r2SCAN+rVV10 run on (2×1)-reconstructed Si(100) with one H on every dimer atom after H→I exchange of 3.4 per nm², removal of one surface atom as SiI(g), 1.18 nm² slab cell (remark: not checked against measurements; an upper bound) finished: energy required for removal at the least strongly held site found, any ligands being taken from the surface = 6.44 eV